- InGa₂P₃ (C222₁): r2SCAN+rVV10 (remark: doubtful: it includes the strain energy of another functional's geometry) energy of formation -0.44 eV per atom
- YSn₃As₄ (Pm3̄m): LDA energy of formation -0.40 eV per atom
- Ba2Mg3Al (R-3m): PBEsol energy of formation -0.12 eV per atom
- LaZnGa₂ (R3̄m): r2SCAN energy of formation -0.55 eV per atom
- CoAlSi (P2₁/m): r2SCAN-L (remark: doubtful: it includes the strain energy of another functional's geometry) energy of formation -0.37 eV per atom
- Ca₄AsSbO (I4mm): HSE06 energy of formation -1.78 eV per atom
- Ga4AlAs2Bi3 (Imm2): r2SCAN+SOC (remark: doubtful: it includes the strain energy of another functional's geometry) energy of formation -0.15 eV per atom
- CaCd₃O₄ (Cmmm): LDA (remark: doubtful: it includes the strain energy of another functional's geometry) energy of formation -1.77 eV per atom
- La₂CoCuC (P4/mmm): r2SCAN energy of formation -0.20 eV per atom
- Hg₄Ag₃ (I4/mmm): PBEsol energy of formation 0.02 eV per atom [experimental value: Hg4Ag3 (phase not stated): formation enthalpy = -0.7 kcal/mol]
- MnCr₂CuN (P4/mmm): LDA (remark: doubtful: it includes the strain energy of another functional's geometry) energy of formation -0.04 eV per atom
- Cs2KIrBr6 (Fm-3m): HSE06 energy of formation -1.39 eV per atom
- Cd₃Hg₂Se₅ (R3m): TPSS (remark: doubtful: it includes the strain energy of another functional's geometry) energy of formation -0.43 eV per atom
- LaPd2GeSi (I4mm): vdW-DF3-opt2 energy of formation -0.89 eV per atom
- Sc₂Au₄ZnGa (P4/mmm): HSE06 (remark: doubtful: it includes the strain energy of another functional's geometry) energy of formation -0.64 eV per atom
- Zr₂Pt₂SnSi (R3m): r2SCAN energy of formation -1.14 eV per atom
- TaMoGe2Si2 (C2/m): MACE-MPA-0 (machine-learned potential) energy of formation -0.28 eV per atom
- CsRbSn2Br6 (R32): WC (remark: doubtful: it includes the strain energy of another functional's geometry) energy of formation -1.32 eV per atom
- Na₂Cu₂ZrTe₄ (C2/m): BEEF-vdW energy of formation -0.63 eV per atom
- InCuHfSe₃ (Cmcm): optB86b-vdW (remark: doubtful: it includes the strain energy of another functional's geometry) energy of formation -0.81 eV per atom
- RbYTe₂ (R3m): PBEsol energy of formation -1.39 eV per atom
- Hf₂WN₃ (Immm): r2SCAN energy of formation -1.23 eV per atom
- LiScC (F4̄3m): PBEsol energy of formation -0.29 eV per atom
- CrIr3 (P2/m): SevenNet-l3i5 (machine-learned potential) (remark: not the ground state) energy of formation -0.21 eV per atom
- BSi2P (I-42d): LDA (remark: doubtful: it includes the strain energy of another functional's geometry) energy of formation -0.18 eV per atom
- CaGa₂SiPN₃ (Cm): SevenNet-0 (machine-learned potential) energy of formation -0.60 eV per atom
- Y₂Sc₂GaN₅ (Immm): LDA (remark: doubtful: it includes the strain energy of another functional's geometry) energy of formation -1.76 eV per atom
- ScSnTe₃ (P3̄1m): r2SCAN+D3(BJ) energy of formation -0.77 eV per atom
- HfZrBi (I4/mmm): AM05 energy of formation -0.22 eV per atom
- HfRuNiAl (F-43m): HSE06 energy of formation -0.74 eV per atom
- TiNbAl (P6₃/mmc): SevenNet-l3i5 (machine-learned potential) energy of formation -0.34 eV per atom
- TiTaNi2Si2 (Amm2): rVV10 energy of formation -0.31 eV per atom